Relaxed structures from a DFT study of Pd substituting for Cu at the (211) twin boundary in θ-CuAl2

They can include metastable forms and reference structures, such as a clean host or a free molecule. Learned potentials proposed many of the starting structures, and made any amorphous part.

A periodic cell (Al96Cu47Pd), relaxed in r2SCAN with the first 24 atoms held:
144
Lattice="6.8402 -4.8015 0 1.689 9.603 0 0 0 28.1067" pbc="T T T"
Cu 1.464 2.077 0.713
Cu 2.308 6.878 0.713
Al 4.456 -0.753 1.02
Al 5.3 4.048 1.02
Al 5.98 -3.622 1.318
Al 6.825 1.18 1.318
Al 1.536 -0.371 1.495
Al 2.381 4.43 1.495
Al 3.8 1.877 1.702
Al 4.644 6.678 1.702
Cu 6.787 -1.255 1.821
Cu 7.631 3.546 1.821
Cu 1.587 2.341 26.371
Cu 2.431 7.142 26.371
Al 5.429 0.671 26.752
Al 6.273 5.473 26.752
Al 0.71 0.084 27.033
Al 1.554 4.885 27.033
Al 2.979 -1.721 27.088
Al 3.823 3.08 27.088
Al 6.177 -1.979 27.387
Al 7.022 2.823 27.387
Cu 3.087 0.707 27.653
Cu 3.932 5.509 27.653
Cu 5.324 0.29 3.056
Cu 6.168 5.091 3.055
Al 1.453 2.047 3.262
Al 2.297 6.85 3.264
Al 5.308 -2.195 3.706
Al 3.002 -0.58 3.676
Al 6.154 2.607 3.707
Al 3.846 4.221 3.675
Al 7.633 -0.096 4.005
Al 8.477 4.705 4.007
Cu 3.802 1.75 4.237
Cu 4.646 6.551 4.238
Cu 2.29 3.205 5.401
Cu 3.135 8.006 5.403
Al 5.294 0.214 5.608
Al 6.139 5.012 5.609
Al 6.794 -2.448 5.927
Al 7.637 2.356 5.925
Al 2.306 0.739 6.055
Al 3.15 5.539 6.055
Al 3.806 -1.906 6.344
Al 4.647 2.893 6.348
Cu 7.637 -0.122 6.556
Cu 8.483 4.68 6.56
Cu 5.296 -3.452 7.727
Cu 6.143 1.346 7.726
Al 2.288 3.13 7.954
Al 3.134 7.932 7.957
Al 6.125 -1.127 8.349
Al 3.791 0.493 8.283
Al 6.968 3.674 8.349
Al 4.641 5.29 8.286
Al 0.804 1.001 8.691
Al 1.651 5.795 8.686
Cu 3.787 -1.974 8.885
Cu 4.633 2.816 8.892
Cu 2.3 -0.532 10.096
Cu 3.142 4.26 10.088
Al 5.283 -3.497 10.261
Al 6.138 1.287 10.254
Al 0.804 3.391 10.545
Al 1.653 8.19 10.536
Al 3.165 1.789 10.741
Al 4.015 6.596 10.723
Al 4.631 -0.81 11.022
Al 5.488 3.983 10.996
Cu 0.787 0.905 11.246
Cu 1.654 5.704 11.246
Cu 6.115 -2.342 12.314
Cu 6.982 2.428 12.299
Al 2.281 -0.667 12.675
Al 3.09 4.117 12.67
Al 7.013 -0.091 12.991
Al 4.719 1.705 13.001
Al 7.894 4.693 13.005
Al 5.548 6.568 13.015
Al 1.52 1.973 13.328
Al 2.38 6.775 13.327
Cu 4.618 -0.705 13.599
Pd 5.445 4.127 13.598
Cu 6.237 -2.08 14.767
Cu 7.119 2.664 14.785
Al 3.24 0.753 15.076
Al 4.095 5.591 15.117
Al 1.723 3.602 15.388
Al 2.578 8.396 15.398
Al 6.165 0.355 15.561
Al 7.007 5.157 15.564
Al 3.906 -1.861 15.773
Al 4.749 2.901 15.778
Cu 0.899 1.236 15.872
Cu 1.77 6.028 15.9
Cu 2.376 -0.287 17.125
Cu 3.219 4.5 17.134
Al 6.242 -2.057 17.321
Al 7.099 2.739 17.335
Al 4.698 0.58 17.743
Al 5.544 5.383 17.744
Al 2.388 2.185 17.768
Al 3.239 6.992 17.78
Al 0.062 0.087 18.073
Al 0.908 4.878 18.084
Cu 3.897 -1.746 18.313
Cu 4.745 3.049 18.311
Cu 5.411 -3.204 19.468
Cu 6.256 1.593 19.473
Al 2.404 -0.207 19.68
Al 3.248 4.588 19.681
Al 0.909 2.445 19.997
Al 1.751 7.245 20
Al 5.392 -0.739 20.128
Al 6.239 4.064 20.122
Al 3.899 1.905 20.421
Al 4.742 6.708 20.419
Cu 0.059 0.12 20.628
Cu 0.905 4.919 20.634
Cu 2.406 3.448 21.797
Cu 3.248 8.252 21.796
Al 5.411 -3.131 22.024
Al 6.257 1.67 22.027
Al 3.905 -0.492 22.363
Al 1.575 1.123 22.414
Al 4.753 4.309 22.36
Al 2.42 5.924 22.416
Al 6.899 -1 22.764
Al 7.742 3.803 22.762
Cu 3.914 1.978 22.968
Cu 4.756 6.779 22.965
Cu 5.402 0.537 24.172
Cu 6.246 5.339 24.172
Al 2.414 3.504 24.328
Al 3.26 8.306 24.328
Al 6.895 -3.391 24.609
Al 7.741 1.41 24.608
Al 4.526 -1.791 24.818
Al 5.371 3.011 24.819
Al 3.071 0.805 25.091
Al 3.915 5.607 25.09
Cu 6.907 -0.909 25.313
Cu 7.751 3.893 25.313

A periodic cell (Al96Cu47Pd), relaxed in r2SCAN with the first 24 atoms held:
144
Lattice="6.8402 -4.8015 0 1.689 9.603 0 0 0 28.1067" pbc="T T T"
Cu 1.464 2.077 0.713
Cu 2.308 6.878 0.713
Al 4.456 -0.753 1.02
Al 5.3 4.048 1.02
Al 5.98 -3.622 1.318
Al 6.825 1.18 1.318
Al 1.536 -0.371 1.495
Al 2.381 4.43 1.495
Al 3.8 1.877 1.702
Al 4.644 6.678 1.702
Cu 6.787 -1.255 1.821
Cu 7.631 3.546 1.821
Cu 1.587 2.341 26.371
Cu 2.431 7.142 26.371
Al 5.429 0.671 26.752
Al 6.273 5.473 26.752
Al 0.71 0.084 27.033
Al 1.554 4.885 27.033
Al 2.979 -1.721 27.088
Al 3.823 3.08 27.088
Al 6.177 -1.979 27.387
Al 7.022 2.823 27.387
Cu 3.087 0.707 27.653
Cu 3.932 5.509 27.653
Cu 5.324 0.293 3.056
Cu 6.168 5.093 3.056
Al 1.453 2.05 3.263
Al 2.298 6.853 3.265
Al 5.309 -2.192 3.707
Al 3.003 -0.577 3.675
Al 6.154 2.61 3.707
Al 3.847 4.226 3.675
Al 7.633 -0.093 4.006
Al 8.477 4.709 4.005
Cu 3.803 1.754 4.238
Cu 4.647 6.556 4.238
Cu 2.291 3.21 5.4
Cu 3.136 8.012 5.402
Al 5.296 0.22 5.609
Al 6.141 5.021 5.609
Al 6.795 -2.437 5.926
Al 7.64 2.365 5.927
Al 2.308 0.744 6.057
Al 3.153 5.545 6.056
Al 3.804 -1.899 6.346
Al 4.648 2.903 6.346
Cu 7.641 -0.112 6.559
Cu 8.486 4.691 6.558
Cu 5.298 -3.44 7.725
Cu 6.141 1.36 7.723
Al 2.291 3.143 7.955
Al 3.136 7.946 7.956
Al 6.126 -1.115 8.346
Al 3.795 0.504 8.287
Al 6.969 3.687 8.344
Al 4.64 5.305 8.286
Al 0.808 1.013 8.687
Al 1.651 5.814 8.685
Cu 3.789 -1.966 8.892
Cu 4.632 2.834 8.892
Cu 2.303 -0.522 10.099
Cu 3.147 4.277 10.1
Al 5.292 -3.482 10.257
Al 6.132 1.313 10.253
Al 0.81 3.409 10.541
Al 1.655 8.212 10.533
Al 4.021 6.607 10.744
Al 3.186 1.802 10.755
Al 4.636 -0.793 11.016
Al 5.481 4.013 11.006
Cu 0.8 0.928 11.239
Cu 1.638 5.727 11.234
Cu 6.123 -2.321 12.304
Cu 6.961 2.483 12.289
Al 2.281 -0.65 12.679
Al 3.118 4.15 12.676
Al 7.012 -0.058 12.987
Al 4.733 1.737 13.035
Al 7.852 4.737 12.973
Al 5.579 6.541 13.016
Al 1.538 1.99 13.307
Al 2.373 6.812 13.291
Cu 4.623 -0.696 13.583
Cu 5.46 4.112 13.567
Cu 7.054 2.738 14.736
Cu 6.224 -2.091 14.752
Al 4.077 5.578 15.024
Al 3.232 0.746 15.056
Al 1.682 3.616 15.338
Al 2.558 8.424 15.348
Al 6.129 0.371 15.531
Al 6.995 5.173 15.531
Al 3.896 -1.879 15.744
Al 4.75 2.914 15.743
Cu 1.707 6.08 15.8
Cu 0.899 1.243 15.865
Cu 2.373 -0.3 17.1
Pd 3.213 4.493 17.091
Al 6.229 -2.061 17.313
Al 7.089 2.741 17.306
Al 4.71 0.55 17.745
Al 5.565 5.361 17.738
Al 2.384 2.154 17.783
Al 3.212 7.001 17.751
Al 0.062 0.085 18.062
Al 0.881 4.881 18.067
Cu 3.89 -1.762 18.296
Cu 4.785 2.995 18.336
Cu 5.399 -3.221 19.467
Cu 6.274 1.574 19.481
Al 2.394 -0.225 19.662
Al 3.259 4.569 19.693
Al 0.9 2.432 19.997
Al 1.766 7.23 19.999
Al 5.396 -0.76 20.12
Al 6.25 4.043 20.135
Al 3.905 1.876 20.429
Al 4.734 6.699 20.413
Cu 0.061 0.106 20.621
Cu 0.907 4.904 20.637
Cu 2.406 3.433 21.796
Cu 3.249 8.247 21.799
Al 5.408 -3.14 22.016
Al 6.262 1.656 22.034
Al 3.907 -0.499 22.359
Al 1.568 1.115 22.414
Al 4.75 4.299 22.363
Al 2.423 5.913 22.413
Al 6.897 -1.01 22.764
Al 7.744 3.798 22.759
Cu 3.914 1.966 22.968
Cu 4.757 6.773 22.962
Cu 5.401 0.531 24.176
Cu 6.245 5.336 24.17
Al 2.415 3.5 24.325
Al 3.261 8.302 24.328
Al 6.897 -3.395 24.608
Al 7.741 1.408 24.609
Al 4.525 -1.796 24.818
Al 5.37 3.007 24.821
Al 3.069 0.8 25.092
Al 3.915 5.604 25.091
Cu 6.908 -0.912 25.312
Cu 7.75 3.891 25.311

A periodic cell (Al96Cu47Pd), relaxed in r2SCAN with the first 24 atoms held:
144
Lattice="6.8402 -4.8015 0 1.689 9.603 0 0 0 28.1067" pbc="T T T"
Cu 1.464 2.077 0.713
Cu 2.308 6.878 0.713
Al 4.456 -0.753 1.02
Al 5.3 4.048 1.02
Al 5.98 -3.622 1.318
Al 6.825 1.18 1.318
Al 1.536 -0.371 1.495
Al 2.381 4.43 1.495
Al 3.8 1.877 1.702
Al 4.644 6.678 1.702
Cu 6.787 -1.255 1.821
Cu 7.631 3.546 1.821
Cu 1.587 2.341 26.371
Cu 2.431 7.142 26.371
Al 5.429 0.671 26.752
Al 6.273 5.473 26.752
Al 0.71 0.084 27.033
Al 1.554 4.885 27.033
Al 2.979 -1.721 27.088
Al 3.823 3.08 27.088
Al 6.177 -1.979 27.387
Al 7.022 2.823 27.387
Cu 3.087 0.707 27.653
Cu 3.932 5.509 27.653
Cu 5.323 0.292 3.057
Cu 6.167 5.093 3.056
Al 1.453 2.051 3.265
Al 2.297 6.852 3.264
Al 5.308 -2.192 3.707
Al 3.001 -0.576 3.676
Al 6.152 2.609 3.708
Al 3.845 4.224 3.676
Al 7.631 -0.092 4.008
Al 8.476 4.709 4.007
Cu 3.802 1.755 4.239
Cu 4.645 6.555 4.238
Cu 2.288 3.211 5.403
Cu 3.132 8.011 5.402
Al 5.293 0.22 5.612
Al 6.137 5.018 5.609
Al 6.793 -2.438 5.928
Al 7.635 2.363 5.93
Al 2.304 0.744 6.055
Al 3.148 5.546 6.059
Al 3.8 -1.902 6.345
Al 4.643 2.902 6.35
Cu 7.636 -0.111 6.562
Cu 8.481 4.689 6.56
Cu 5.292 -3.445 7.727
Cu 6.135 1.36 7.731
Al 2.286 3.142 7.959
Al 3.128 7.94 7.953
Al 6.12 -1.118 8.345
Al 3.788 0.503 8.285
Al 6.964 3.683 8.349
Al 4.631 5.301 8.291
Al 0.802 1.01 8.689
Al 1.643 5.811 8.694
Cu 3.782 -1.972 8.887
Cu 4.627 2.837 8.898
Cu 2.293 -0.527 10.087
Cu 3.137 4.275 10.112
Al 5.28 -3.495 10.258
Al 6.123 1.319 10.264
Al 0.802 3.406 10.538
Al 1.642 8.206 10.545
Al 3.169 1.8 10.749
Al 4.012 6.605 10.749
Al 4.624 -0.797 11.002
Al 5.465 4.005 11.032
Cu 0.793 0.919 11.244
Cu 1.627 5.727 11.247
Cu 6.109 -2.323 12.287
Cu 6.949 2.475 12.319
Al 2.263 -0.681 12.66
Al 3.115 4.158 12.694
Al 6.97 -0.065 12.964
Al 4.704 1.745 13.038
Al 7.863 4.737 12.998
Al 5.573 6.527 13.011
Al 1.534 2.002 13.304
Al 2.362 6.787 13.317
Cu 4.577 -0.689 13.56
Cu 5.47 4.11 13.6
Cu 6.182 -1.999 14.72
Cu 7.088 2.724 14.767
Al 3.281 0.742 15.093
Al 4.074 5.558 15.065
Al 1.711 3.656 15.341
Al 2.615 8.363 15.383
Al 6.154 0.398 15.542
Al 6.978 5.173 15.546
Al 3.893 -1.882 15.755
Pd 0.913 1.233 15.82
Al 4.758 2.936 15.761
Cu 1.748 6.057 15.901
Cu 3.22 4.505 17.111
Cu 2.416 -0.344 17.158
Al 6.24 -2.046 17.309
Al 7.085 2.753 17.332
Al 4.709 0.563 17.748
Al 5.548 5.361 17.746
Al 2.385 2.181 17.755
Al 3.241 6.966 17.794
Al 0.074 0.07 18.071
Al 0.905 4.885 18.073
Cu 3.915 -1.778 18.314
Cu 4.73 3.038 18.303
Cu 5.42 -3.221 19.472
Cu 6.25 1.588 19.47
Al 2.415 -0.229 19.69
Al 3.243 4.581 19.67
Al 0.915 2.435 19.985
Al 1.747 7.237 20.004
Al 5.401 -0.754 20.129
Al 6.239 4.051 20.122
Al 3.896 1.898 20.417
Al 4.749 6.688 20.425
Cu 0.066 0.108 20.628
Cu 0.903 4.912 20.629
Cu 2.404 3.442 21.792
Cu 3.252 8.239 21.797
Al 5.415 -3.14 22.024
Al 6.257 1.667 22.024
Al 3.907 -0.5 22.363
Al 1.575 1.117 22.409
Al 4.75 4.302 22.362
Al 2.416 5.915 22.417
Al 6.899 -1.003 22.761
Al 7.744 3.796 22.762
Cu 3.911 1.972 22.965
Cu 4.758 6.771 22.968
Cu 5.401 0.535 24.172
Cu 6.247 5.334 24.171
Al 2.414 3.502 24.325
Al 3.26 8.303 24.327
Al 6.897 -3.394 24.606
Al 7.741 1.408 24.609
Al 4.527 -1.795 24.82
Al 5.37 3.007 24.819
Al 3.071 0.802 25.091
Al 3.914 5.602 25.091
Cu 6.906 -0.912 25.312
Cu 7.752 3.891 25.313

A periodic cell (Al96Cu47Pd), relaxed in r2SCAN with the first 24 atoms held:
144
Lattice="6.8402 -4.8015 0 1.689 9.603 0 0 0 28.1067" pbc="T T T"
Cu 1.464 2.077 0.713
Cu 2.308 6.878 0.713
Al 4.456 -0.753 1.02
Al 5.3 4.048 1.02
Al 5.98 -3.622 1.318
Al 6.825 1.18 1.318
Al 1.536 -0.371 1.495
Al 2.381 4.43 1.495
Al 3.8 1.877 1.702
Al 4.644 6.678 1.702
Cu 6.787 -1.255 1.821
Cu 7.631 3.546 1.821
Cu 1.587 2.341 26.371
Cu 2.431 7.142 26.371
Al 5.429 0.671 26.752
Al 6.273 5.473 26.752
Al 0.71 0.084 27.033
Al 1.554 4.885 27.033
Al 2.979 -1.721 27.088
Al 3.823 3.08 27.088
Al 6.177 -1.979 27.387
Al 7.022 2.823 27.387
Cu 3.087 0.707 27.653
Cu 3.932 5.509 27.653
Cu 5.325 0.29 3.057
Cu 6.171 5.089 3.057
Al 1.455 2.047 3.262
Al 2.298 6.847 3.262
Al 5.31 -2.196 3.706
Al 3.003 -0.583 3.671
Al 6.157 2.605 3.709
Al 3.847 4.216 3.674
Al 7.637 -0.097 4.004
Al 8.481 4.702 4.007
Cu 3.804 1.748 4.239
Cu 4.649 6.545 4.233
Cu 2.294 3.201 5.403
Cu 3.141 7.999 5.396
Al 5.299 0.211 5.611
Al 6.143 5.004 5.608
Al 6.802 -2.454 5.927
Al 7.639 2.352 5.928
Al 2.309 0.732 6.055
Al 3.154 5.537 6.058
Al 3.815 -1.921 6.336
Al 4.647 2.89 6.355
Cu 7.642 -0.12 6.553
Cu 8.49 4.67 6.559
Cu 5.305 -3.466 7.721
Cu 6.143 1.343 7.731
Al 3.147 7.907 7.939
Al 2.284 3.129 7.959
Al 6.145 -1.137 8.341
Al 3.809 0.476 8.273
Al 6.967 3.666 8.348
Al 4.644 5.277 8.286
Al 0.823 0.984 8.677
Al 1.649 5.793 8.698
Cu 3.815 -2.001 8.878
Cu 4.625 2.813 8.897
Cu 2.343 -0.6 10.057
Cu 3.143 4.262 10.107
Al 5.282 -3.497 10.277
Al 6.137 1.304 10.265
Al 1.652 8.169 10.533
Al 0.788 3.411 10.558
Al 3.198 1.777 10.749
Al 4.04 6.567 10.748
Al 4.628 -0.802 11.027
Al 5.47 3.991 11.028
Pd 0.803 0.901 11.282
Cu 1.643 5.711 11.263
Cu 6.95 2.457 12.32
Cu 6.061 -2.277 12.36
Al 2.274 -0.691 12.706
Al 3.117 4.137 12.702
Al 6.991 -0.055 13.014
Al 7.825 4.706 13.017
Al 4.713 1.737 13.056
Al 5.546 6.537 13.063
Al 1.513 2.013 13.375
Al 2.36 6.776 13.35
Cu 4.596 -0.687 13.616
Cu 5.453 4.107 13.607
Cu 6.219 -2.048 14.801
Cu 7.07 2.729 14.771
Al 3.237 0.765 15.095
Al 4.079 5.559 15.091
Al 1.696 3.639 15.407
Al 2.559 8.43 15.384
Al 6.145 0.393 15.574
Al 7 5.188 15.562
Al 3.885 -1.87 15.777
Al 4.738 2.937 15.772
Cu 0.902 1.265 15.884
Cu 1.748 6.067 15.888
Cu 2.366 -0.28 17.129
Cu 3.213 4.52 17.128
Al 6.238 -2.032 17.34
Al 7.08 2.764 17.327
Al 5.537 5.39 17.747
Al 4.685 0.59 17.755
Al 2.38 2.202 17.776
Al 3.225 7.006 17.772
Al 0.056 0.101 18.074
Al 0.903 4.909 18.081
Cu 3.888 -1.743 18.313
Cu 4.735 3.061 18.312
Cu 5.405 -3.197 19.474
Cu 6.248 1.609 19.477
Al 2.396 -0.204 19.681
Al 3.24 4.596 19.681
Al 0.902 2.453 20
Al 1.746 7.254 20
Al 5.39 -0.731 20.126
Al 6.232 4.073 20.128
Al 3.892 1.913 20.422
Al 4.737 6.712 20.421
Cu 0.055 0.124 20.629
Cu 0.9 4.928 20.63
Cu 2.4 3.455 21.798
Cu 3.246 8.256 21.797
Al 5.409 -3.126 22.027
Al 6.253 1.677 22.029
Al 3.903 -0.489 22.363
Al 1.572 1.128 22.413
Al 4.747 4.312 22.366
Al 2.416 5.929 22.415
Al 6.896 -0.993 22.763
Al 7.742 3.808 22.763
Cu 3.909 1.981 22.967
Cu 4.755 6.782 22.966
Cu 5.4 0.54 24.173
Cu 6.245 5.342 24.173
Al 2.413 3.507 24.329
Al 3.258 8.308 24.328
Al 6.895 -3.39 24.608
Al 7.738 1.412 24.608
Al 4.525 -1.788 24.818
Al 5.369 3.014 24.819
Al 3.07 0.806 25.091
Al 3.915 5.608 25.09
Cu 6.905 -0.909 25.313
Cu 7.75 3.894 25.314

A periodic cell (Al96Cu47Pd), relaxed in r2SCAN with the first 24 atoms held:
144
Lattice="6.8402 -4.8015 0 1.689 9.603 0 0 0 28.1067" pbc="T T T"
Cu 1.464 2.077 0.713
Cu 2.308 6.878 0.713
Al 4.456 -0.753 1.02
Al 5.3 4.048 1.02
Al 5.98 -3.622 1.318
Al 6.825 1.18 1.318
Al 1.536 -0.371 1.495
Al 2.381 4.43 1.495
Al 3.8 1.877 1.702
Al 4.644 6.678 1.702
Cu 6.787 -1.255 1.821
Cu 7.631 3.546 1.821
Cu 1.587 2.341 26.371
Cu 2.431 7.142 26.371
Al 5.429 0.671 26.752
Al 6.273 5.473 26.752
Al 0.71 0.084 27.033
Al 1.554 4.885 27.033
Al 2.979 -1.721 27.088
Al 3.823 3.08 27.088
Al 6.177 -1.979 27.387
Al 7.022 2.823 27.387
Cu 3.087 0.707 27.653
Cu 3.932 5.509 27.653
Cu 5.325 0.287 3.055
Cu 6.169 5.089 3.057
Al 1.452 2.042 3.261
Al 2.298 6.847 3.262
Al 5.308 -2.198 3.704
Al 3.002 -0.588 3.674
Al 6.156 2.604 3.706
Al 3.847 4.216 3.672
Al 7.635 -0.101 4.004
Al 8.48 4.7 4.007
Cu 3.804 1.742 4.236
Cu 4.647 6.545 4.24
Cu 2.293 3.193 5.393
Cu 3.137 7.999 5.403
Al 5.297 0.2 5.606
Al 6.142 5.006 5.609
Al 6.794 -2.457 5.921
Al 7.642 2.346 5.923
Al 2.311 0.729 6.057
Al 3.151 5.53 6.056
Al 3.806 -1.915 6.349
Al 4.651 2.882 6.342
Cu 7.643 -0.138 6.552
Cu 8.488 4.674 6.56
Cu 5.3 -3.461 7.725
Cu 6.148 1.334 7.715
Al 2.296 3.104 7.943
Al 3.134 7.918 7.957
Al 6.128 -1.139 8.347
Al 3.798 0.471 8.29
Al 6.97 3.662 8.336
Al 4.647 5.272 8.282
Al 0.806 0.98 8.699
Al 1.664 5.771 8.675
Cu 3.788 -1.998 8.894
Cu 4.638 2.8 8.882
Cu 2.296 -0.56 10.105
Cu 3.157 4.225 10.087
Al 6.138 1.244 10.225
Al 5.291 -3.515 10.262
Al 0.811 3.356 10.535
Al 1.657 8.171 10.52
Al 3.174 1.763 10.74
Al 4.035 6.566 10.748
Al 4.621 -0.833 11.03
Al 5.464 3.998 11.019
Cu 1.692 5.649 11.223
Cu 0.796 0.891 11.26
Cu 6.109 -2.361 12.319
Pd 6.941 2.429 12.315
Al 2.27 -0.677 12.698
Al 3.118 4.129 12.697
Al 7.008 -0.126 12.969
Al 7.839 4.722 13.01
Al 4.661 1.732 13.055
Al 5.555 6.533 13.057
Al 1.524 1.973 13.342
Al 2.383 6.764 13.341
Cu 4.607 -0.707 13.602
Cu 5.431 4.124 13.642
Cu 6.238 -2.057 14.77
Cu 7.076 2.784 14.856
Al 3.241 0.753 15.091
Al 4.082 5.572 15.102
Al 1.709 3.645 15.39
Al 2.577 8.439 15.376
Al 6.165 0.4 15.54
Al 7.006 5.21 15.571
Al 3.899 -1.867 15.773
Al 4.729 2.934 15.784
Cu 0.915 1.275 15.885
Cu 1.758 6.078 15.9
Cu 2.374 -0.275 17.128
Cu 3.214 4.529 17.135
Al 6.243 -2.027 17.326
Al 7.09 2.781 17.357
Al 4.703 0.594 17.737
Al 2.389 2.21 17.772
Al 5.538 5.4 17.753
Al 3.231 7.016 17.782
Al 0.068 0.12 18.079
Al 0.905 4.91 18.078
Cu 3.897 -1.732 18.311
Cu 4.735 3.067 18.316
Cu 5.409 -3.184 19.476
Cu 6.25 1.61 19.474
Al 2.402 -0.198 19.682
Al 3.243 4.604 19.686
Al 0.906 2.46 20
Al 1.747 7.262 20.005
Al 5.389 -0.722 20.13
Al 6.238 4.079 20.127
Al 3.893 1.918 20.422
Al 4.74 6.721 20.419
Cu 0.059 0.134 20.631
Cu 0.902 4.933 20.632
Cu 2.403 3.461 21.8
Cu 3.248 8.263 21.799
Al 5.411 -3.12 22.029
Al 6.254 1.681 22.029
Al 3.904 -0.484 22.366
Al 1.572 1.134 22.417
Al 4.749 4.316 22.363
Al 2.417 5.935 22.416
Al 6.898 -0.989 22.764
Al 7.743 3.813 22.763
Cu 3.911 1.985 22.968
Cu 4.755 6.786 22.966
Cu 5.401 0.543 24.174
Cu 6.245 5.344 24.172
Al 2.413 3.509 24.33
Al 3.257 8.31 24.33
Al 6.894 -3.388 24.61
Al 7.74 1.414 24.609
Al 4.526 -1.786 24.819
Al 5.37 3.017 24.819
Al 3.071 0.808 25.09
Al 3.916 5.611 25.09
Cu 6.906 -0.906 25.314
Cu 7.75 3.895 25.314

A periodic cell (Al96Cu47Pd), relaxed in r2SCAN with the first 24 atoms held:
144
Lattice="6.8402 -4.8015 0 1.689 9.603 0 0 0 28.1067" pbc="T T T"
Cu 1.464 2.077 0.713
Cu 2.308 6.878 0.713
Al 4.456 -0.753 1.02
Al 5.3 4.048 1.02
Al 5.98 -3.622 1.318
Al 6.825 1.18 1.318
Al 1.536 -0.371 1.495
Al 2.381 4.43 1.495
Al 3.8 1.877 1.702
Al 4.644 6.678 1.702
Cu 6.787 -1.255 1.821
Cu 7.631 3.546 1.821
Cu 1.587 2.341 26.371
Cu 2.431 7.142 26.371
Al 5.429 0.671 26.752
Al 6.273 5.473 26.752
Al 0.71 0.084 27.033
Al 1.554 4.885 27.033
Al 2.979 -1.721 27.088
Al 3.823 3.08 27.088
Al 6.177 -1.979 27.387
Al 7.022 2.823 27.387
Cu 3.087 0.707 27.653
Cu 3.932 5.509 27.653
Cu 5.321 0.288 3.055
Cu 6.166 5.089 3.055
Al 1.448 2.043 3.261
Al 2.295 6.846 3.262
Al 5.305 -2.198 3.705
Al 2.998 -0.586 3.674
Al 6.149 2.605 3.706
Al 3.843 4.217 3.676
Al 7.629 -0.1 4.006
Al 8.474 4.702 4.006
Cu 3.797 1.745 4.236
Cu 4.642 6.545 4.238
Cu 2.283 3.197 5.398
Cu 3.128 7.999 5.399
Al 5.286 0.204 5.606
Al 6.133 5.004 5.606
Al 6.785 -2.455 5.926
Al 7.63 2.347 5.928
Al 2.297 0.731 6.052
Al 3.139 5.533 6.054
Al 3.795 -1.915 6.345
Al 4.638 2.886 6.345
Cu 7.627 -0.132 6.556
Cu 8.475 4.672 6.558
Cu 5.284 -3.463 7.724
Cu 6.127 1.336 7.724
Al 2.272 3.113 7.947
Al 3.121 7.918 7.951
Al 6.112 -1.139 8.348
Al 3.778 0.476 8.281
Al 6.955 3.663 8.342
Al 4.624 5.278 8.284
Al 0.789 0.982 8.694
Al 1.635 5.784 8.682
Cu 3.775 -1.991 8.888
Cu 4.614 2.807 8.886
Cu 2.285 -0.55 10.092
Cu 3.118 4.245 10.085
Al 6.102 1.265 10.247
Al 5.271 -3.511 10.258
Al 0.786 3.366 10.543
Al 1.64 8.176 10.528
Al 3.147 1.773 10.739
Al 3.99 6.58 10.731
Al 4.608 -0.836 11.029
Al 5.444 3.985 10.996
Cu 1.622 5.691 11.236
Cu 0.778 0.887 11.252
Cu 6.098 -2.369 12.326
Cu 6.922 2.438 12.253
Al 2.268 -0.684 12.676
Al 3.07 4.11 12.67
Al 7.761 4.703 12.915
Al 6.97 -0.098 12.952
Al 4.693 1.711 13.007
Al 5.529 6.526 12.991
Al 1.502 1.949 13.339
Al 2.355 6.768 13.312
Cu 5.375 4.106 13.533
Cu 4.608 -0.719 13.595
Cu 6.273 -2.035 14.778
Pd 7.148 2.816 14.792
Al 3.26 0.754 15.076
Al 4.102 5.561 15.067
Al 1.769 3.624 15.364
Al 2.668 8.42 15.352
Al 6.215 0.413 15.537
Al 7.048 5.234 15.551
Al 3.93 -1.872 15.768
Al 4.76 2.927 15.759
Cu 0.943 1.272 15.892
Cu 1.83 6.03 15.949
Cu 2.404 -0.273 17.132
Cu 3.267 4.511 17.132
Al 6.275 -2.026 17.333
Al 7.132 2.774 17.362
Al 4.737 0.594 17.724
Al 5.582 5.393 17.747
Al 2.418 2.205 17.775
Al 3.277 7.008 17.791
Al 0.09 0.118 18.08
Al 0.943 4.895 18.09
Cu 3.927 -1.733 18.306
Cu 4.765 3.059 18.315
Cu 5.43 -3.184 19.484
Cu 6.276 1.607 19.474
Al 2.422 -0.201 19.681
Al 3.273 4.594 19.689
Al 0.927 2.458 19.999
Al 1.771 7.258 20.001
Al 5.412 -0.72 20.124
Al 6.26 4.077 20.127
Al 3.915 1.915 20.42
Al 4.76 6.721 20.415
Cu 0.078 0.131 20.633
Cu 0.927 4.931 20.634
Cu 2.419 3.457 21.804
Cu 3.263 8.261 21.799
Al 5.427 -3.12 22.032
Al 6.269 1.679 22.028
Al 3.921 -0.486 22.361
Al 1.586 1.131 22.419
Al 4.764 4.314 22.363
Al 2.43 5.934 22.421
Al 6.911 -0.988 22.764
Al 7.755 3.812 22.763
Cu 3.923 1.983 22.967
Cu 4.767 6.786 22.964
Cu 5.408 0.543 24.174
Cu 6.251 5.345 24.173
Al 2.422 3.507 24.332
Al 3.265 8.309 24.331
Al 6.9 -3.389 24.608
Al 7.745 1.414 24.608
Al 4.531 -1.786 24.82
Al 5.376 3.016 24.822
Al 3.077 0.809 25.091
Al 3.92 5.611 25.09
Cu 6.91 -0.907 25.313
Cu 7.754 3.895 25.314
